Simulation summary

| compound | symmetry | case | theory | remark | ionization energy [eV] |
|---|---|---|---|---|---|
| Ag2ZnSiO4 | I-4 | (100) surface, 9.9 Å film | HSE06 | - | 7.11 |
| trigonal SrAg2Te2 | #164 | (11-20) slab, film thickness 11.6 Å | HSE06 | - | 4.80 |
| LiBeN | P21/c | (001) surface, 4.7 Å film | PBEsol+D3(BJ) | - | 5.01 |
| monoclinic KGeF2Cl | #11 | (010) slab, film thickness 11.7 Å | vdW-DF-C09 | - | 6.08 |
| Lu2Ge2O7 | C2/m | (110) surface, 10.7 Å film | vdW-DF2 | - | 7.01 |
| lapieite (CuNiSbS3) | - | (010) slab, film thickness 11.1 Å | PBEsol | - | 5.18 |
| hexagonal BaMn3As3 | #176 | (0001) slab, film thickness 6.1 Å | PBEsol | - | 3.88 |
| LiCaAs | - | (001) surface slab, roughly 8 angstroms thick | LDA | - | 2.89 |
| HfSn2S2Se4 | - | neutral S vacancy defect (Vac(S)) in a sheet, supercell of 27 atoms | LDA | doubtful | 6.01 |
| InSbSe | Pm | sheet, 1 layer | HISS | doubtful | 5.86 |
| InAl2N3 | Cc | (010) surface, 14.6 Å film | PBEsol | - | 5.31 |
| Al5P3As2 | - | (010) film, about 8 Å thick ({110} on the underlying cubic axes), with N for the outermost As | r2SCAN | - | 5.37 |